formula; system; method; remark; lowest removal energy found among the sites, with any ligands supplied by the surface [eV]
bare Mo(100) following fluorine adsorption, 20.2 × 10¹⁴ cm⁻² F added; removal of one surface atom as MoF6(g), cell area 0.79 nm²; r2SCAN+rVV10; "not checked against measurements; a rebuilt layer, which a real surface needn't reach; an upper bound; r2SCAN+rVV10's magnetism here may be an artefact"; 2.37
restructured amorphous Al2O3 surface bearing OH groups following uptake of 7.2 HF per nm²; removal of one surface atom as AlF3(g), cell area 1.11 nm²; r2SCAN+rVV10; "not checked against measurements; a rebuilt layer, which a real surface needn't reach; an upper bound; one patch of a glass that a learned potential made"; 3.34
pristine AlN(10-10) after adsorption of 6.5 HBr/nm²; removal of one surface atom as AlBr3(g), cell area 0.93 nm²; r2SCAN+rVV10; "not checked against measurements; an upper bound"; 4.63
hydroxylated rutile SnO2(110), with 4.7 terminal OH and 4.7 bridging OH per nm², after adsorbing 0.8 HCl per nm²; removal of one surface atom as H2O(g), cell area 1.29 nm²; HSE06//r2SCAN+rVV10; "not checked against measurements; an upper bound; sensitive to the slab's thickness"; 0.52
initially bare Al(111), after adsorbing 29.0 H per nm²; removal of one surface atom as Al(g), 0.83 nm² cell; r2SCAN+rVV10; "not checked against measurements; a rebuilt layer, which a real surface needn't reach; an upper bound"; 3.72
initially bare Si0.5Ge0.5(100), with buckled dimers (p(2×2)), after adsorbing 8.2 F per nm²; removal of one surface atom as SiF3(g), cell area 1.23 nm²; HSE06//r2SCAN+rVV10; "not checked against measurements; a rebuilt layer, which a real surface needn't reach; an upper bound; one random arrangement of the alloy"; 2.79
4H-SiC(0001), with one H on each top Si atom, after adsorbing 12.2 O per nm²; removal of one surface atom as Si(g), cell area 0.98 nm²; rev-vdW-DF2//r2SCAN+rVV10; "not checked against measurements; a rebuilt layer, which a real surface needn't reach; an upper bound; on the hexagonally stacked one of this polytype's two terraces"; 12.51
pristine MgO(100) after adsorption of 8.5 HCl/nm²; removal of one surface atom as H2O(g), cell area 1.41 nm²; HSE06//r2SCAN+rVV10; "not checked against measurements; a rebuilt layer, which a real surface needn't reach; an upper bound"; 1.92
rearranged form of bare β-Ga2O3(010), after replacing 10.2 O per nm² by 2 F each; removal of one surface atom as GaF3(g), 1.37 nm² cell; HSE06//r2SCAN+rVV10; "not checked against measurements; a rebuilt layer, which a real surface needn't reach; an upper bound"; 1.98
pristine InP(110) after adsorption of 6.1 HBr/nm²; removal of one surface atom as PBr3(g), cell area 1.47 nm²; r2SCAN+rVV10; "not checked against measurements; a rebuilt layer, which a real surface needn't reach; an upper bound"; 5.03
Si(100)-(2×1) passivated with one H per dimer atom (two per dimer) at an adsorbed HF coverage of 2.5 per nm²; removal of one surface atom as SiF2(g), cell area 1.18 nm²; RPBE//r2SCAN+rVV10; "not checked against measurements; a rebuilt layer, which a real surface needn't reach; an upper bound"; 1.19
Ge(100)-p(2×2) + 0.8 O/nm², adsorbed on the bare buckled-dimer surface; removal of one surface atom as Ge(g), cell area 1.28 nm²; rev-vdW-DF2//r2SCAN+rVV10; "not checked against measurements; a rebuilt layer, which a real surface needn't reach; an upper bound"; 3.87